{"formula": "AgBi₅Te₂", "sg": "R3̄m, No. 166", "xc": "r2SCAN+rVV10", "bulk modulus [GPa]": 37}